{"formula": "cadmium manganese oxide (Cd2Mn3O8)", "sg": "C2/m", "xc": "r²SCAN+U", "remark": "the magnetic order is undecided", "magnetic moment [μB per atom]": 0.69}
{"formula": "barium gallium oxide (Ba3Ga2O6)", "sg": "I4/mmm", "xc": "r²SCAN", "magnetic moment [μB per atom]": 0.00}
{"formula": "Cu2Te2Se", "sg": "P-1", "xc": "r²SCAN", "magnetic moment [μB per atom]": 0.00}
{"formula": "Th3Co2Sn7", "sg": "Cmmm", "xc": "r²SCAN", "magnetic moment [μB per atom]": 0.00}
{"formula": "lanthanum iridium arsenide (LaIr2As2)", "sg": "P4/nmm", "xc": "GGA-PBEsol", "magnetic moment [μB per atom]": 0.00}
{"formula": "Fe13O15", "sg": "P-1", "xc": "r²SCAN+U", "magnetic moment [μB per atom]": 0.00}
{"formula": "SrZnBi2", "sg": "I4/mmm", "xc": "r²SCAN+rVV10", "magnetic moment [μB per atom]": 0.00}
{"formula": "magnesium nickel tantalum oxide (Mg2NiTa2O8)", "sg": "C2/m", "xc": "r²SCAN", "remark": "the magnetic order is undecided", "magnetic moment [μB per atom]": 0.15}
{"formula": "Re2C", "sg": "P63/mmc", "xc": "rev-vdW-DF2", "magnetic moment [μB per atom]": 0.00}
{"formula": "PbBiO2I", "sg": "I4mm", "xc": "r²SCAN+rVV10", "magnetic moment [μB per atom]": 0.00}
{"formula": "magnesium manganese fluoride (MgMnF5)", "sg": "P-1", "xc": "r²SCAN+U", "magnetic moment [μB per atom]": 0.00}
{"formula": "barium strontium iron oxide (BaSrFe4O8)", "sg": "P-31m", "xc": "r²SCANh", "magnetic moment [μB per atom]": 0.00}
{"formula": "BaSrCe2O6", "sg": "P21/m", "xc": "r²SCAN", "magnetic moment [μB per atom]": 0.00}
{"formula": "lithium vanadium fluoride (Li2VF6)", "sg": "P42/mnm", "xc": "r²SCAN", "remark": "the magnetic order is undecided", "magnetic moment [μB per atom]": 0.11}
{"formula": "Ag2BeGeTe4", "sg": "I-4", "xc": "r²SCAN+rVV10", "magnetic moment [μB per atom]": 0.00}
{"formula": "VRh", "sg": "Cmmm", "xc": "r²SCAN", "magnetic moment [μB per atom]": 0.00}
{"formula": "terbium iron gallium carbide (Tb2Fe14Ga3C2)", "sg": "C2/m", "xc": "r²SCAN", "remark": "4f moments left out", "magnetic moment [μB per atom]": 1.62}
{"formula": "ZrTi2PdO", "sg": "Cmcm", "xc": "r²SCAN", "magnetic moment [μB per atom]": 0.00}
{"formula": "Sc-Zr-Co compound Sc2ZrCo", "sg": "Cmcm", "xc": "r²SCAN", "magnetic moment [μB per atom]": 0.00}
{"formula": "terbium vanadium oxide (TbVO4)", "sg": "I41/amd", "xc": "r²SCAN", "remark": "4f moments left out", "magnetic moment [μB per atom]": 0.00}
{"formula": "ilmenite NaSbO3", "sg": "R-3", "xc": "r²SCAN", "magnetic moment [μB per atom]": 0.00}
{"formula": "Ca-Pt-Al compound Ca3Pt3Al", "sg": "Cmcm", "xc": "r²SCAN", "magnetic moment [μB per atom]": 0.00}
{"formula": "nickel gallium arsenide (Ni7GaAs2)", "sg": "I4/mmm", "xc": "r²SCAN", "magnetic moment [μB per atom]": 0.00}
{"formula": "gallium aluminum nitride (Ga2AlN3)", "sg": "Cmc21", "xc": "r²SCAN", "magnetic moment [μB per atom]": 0.00}